Computed values

crystal	space group	theory	heat of formation [eV atom⁻¹]
PtCuIn4	I422, #97	r²SCAN	-0.27
MgSn8	I4/mmm, #139	PET-OMat-S (machine-learned potential)	0.01